First-principles data

Formula; Space group; Method; Result
NiAsS; Pmn2₁; r²SCAN; "electron occupation of the 3p subshell per sulfur atom 4.5; occupied S 3p band centre relative to EF -4.72 eV"
Y₄NiAu₃; Pmm2; r²SCAN; "electron occupation of the 4d subshell per yttrium atom 2.1; occupied Y 4d band centre relative to EF -2.25 eV; electron occupation of the 3d subshell per nickel atom 8.9; occupied Ni 3d band centre relative to EF -1.67 eV; electron occupation of the 5d subshell per gold atom 9.5; occupied Au 5d band centre relative to EF -5.28 eV"
RbNa₂PSe₄; P4̄2₁c; r2SCAN+rVV10; "electron occupation of the 4p subshell per rubidium atom 6.0; centre of gravity of the occupied Rb 4p states with respect to the top of the valence band -10.39 eV; electron occupation of the 3p subshell per phosphorus atom 2.9; electron occupation of the 4p subshell per selenium atom 4.8; centre of gravity of the occupied Se 4p states with respect to the top of the valence band -1.78 eV"
BaZnBi₂; I4/mmm; r2SCAN+rVV10; "electron occupation of the 6p subshell per bismuth atom 4.2; occupied Bi 6p band centre relative to EF -2.15 eV"
La₃Zn₂In; P4/mmm; r²SCAN; "electron occupation of the 5d subshell per lanthanum atom 2.5; occupied La 5d band centre relative to EF -1.55 eV; electron occupation of the 4f subshell per lanthanum atom 0.1; occupied La 4f band centre relative to EF -0.91 eV; electron occupation of the 3d subshell per zinc atom 9.9; occupied Zn 3d band centre relative to EF -7.15 eV"
Nb2WPd; Cmmm; r²SCAN; "electron occupation of the 4d subshell per niobium atom 4.2; occupied Nb 4d band centre relative to EF -2.27 eV; electron occupation of the 5d subshell per tungsten atom 4.9; occupied W 5d band centre relative to EF -2.50 eV; electron occupation of the 4d subshell per palladium atom 9.2; occupied Pd 4d band centre relative to EF -3.50 eV"
Cu₂AgZn₂Al₂; C2/m; r²SCAN; "electron occupation of the 3d subshell per copper atom 9.8; occupied Cu 3d band centre relative to EF -3.81 eV; electron occupation of the 4d subshell per silver atom 9.7; occupied Ag 4d band centre relative to EF -6.29 eV; electron occupation of the 3d subshell per zinc atom 10; occupied Zn 3d band centre relative to EF -8.18 eV"
Sr₂ScPaO₆; P2₁/c; r²SCAN; "electron occupation of the 3d subshell per scandium atom 1.2; centre of gravity of the occupied Sc 3d states with respect to the top of the valence band -2.18 eV; electron occupation of the 6d subshell per protactinium atom 1.7; centre of gravity of the occupied Pa 6d states with respect to the top of the valence band -2.68 eV; electron occupation of the 5f subshell per protactinium atom 1.5; centre of gravity of the occupied Pa 5f states with respect to the top of the valence band -1.44 eV"
C₄H₁₀N₁₂O₈; C2/c; r2SCAN+rVV10; "electron occupation of the 2p subshell per carbon atom 2.3; centre of gravity of the occupied C 2p states with respect to the top of the valence band -5.85 eV; electron occupation of the 1s subshell per hydrogen atom 0.5; centre of gravity of the occupied H 1s states with respect to the top of the valence band -6.35 eV; electron occupation of the 2p subshell per oxygen atom 4.5; centre of gravity of the occupied O 2p states with respect to the top of the valence band -3.58 eV"
YMgAuGa; F4̄3m; r²SCAN; "electron occupation of the 4p subshell per gallium atom 2.8; occupied Ga 4p band centre relative to EF -2.41 eV"
Na4Ac3ScS8; R-3m; r2SCAN+rVV10; "electron occupation of the 3d subshell per scandium atom 1.5; electron occupation of the 6d subshell per actinium atom 1.8; electron occupation of the 5f subshell per actinium atom 0.5; centre of gravity of the occupied Ac 5f states with respect to the top of the valence band -1.94 eV; electron occupation of the 3p subshell per sulfur atom 4.8; centre of gravity of the occupied S 3p states with respect to the top of the valence band -1.16 eV"
V₂CSe; P6₃/mmc; r²SCAN; "electron occupation of the 3d subshell per vanadium atom 3.9; occupied V 3d band centre relative to EF -2.90 eV; electron occupation of the 2p subshell per carbon atom 3.4; occupied C 2p band centre relative to EF -4.47 eV; electron occupation of the 4p subshell per selenium atom 4.5; occupied Se 4p band centre relative to EF -4.89 eV"
CaCu₄Au₈; I4/mmm; r²SCAN; "electron occupation of the 3d subshell per copper atom 9.8; occupied Cu 3d band centre relative to EF -2.58 eV; electron occupation of the 5d subshell per gold atom 9.8; occupied Au 5d band centre relative to EF -4.53 eV"
Sr₂InPbP; P2₁/m; r2SCAN+rVV10; "electron occupation of the 5s subshell per indium atom 1.2; occupied In 5s band centre relative to EF -6.26 eV; electron occupation of the 5p subshell per indium atom 2.1; electron occupation of the 6s subshell per lead atom 1.6; occupied Pb 6s band centre relative to EF -8.67 eV; electron occupation of the 6p subshell per lead atom 3.4"
La₃Mg₂Al₇; R3̄m; r²SCAN; "electron occupation of the 5d subshell per lanthanum atom 2.5; occupied La 5d band centre relative to EF -2.00 eV; electron occupation of the 4f subshell per lanthanum atom 0.1; occupied La 4f band centre relative to EF -1.39 eV; electron occupation of the 3p subshell per aluminum atom 2.3; occupied Al 3p band centre relative to EF -2.91 eV"
Tl4GeSiSe6; P1; r2SCAN+rVV10; "electron occupation of the 6s subshell per thallium atom 1.9; centre of gravity of the occupied Tl 6s states with respect to the top of the valence band -4.43 eV; electron occupation of the 6p subshell per thallium atom 1.0; electron occupation of the 4s subshell per germanium atom 1.3; centre of gravity of the occupied Ge 4s states with respect to the top of the valence band -9.58 eV; electron occupation of the 4p subshell per germanium atom 2.3"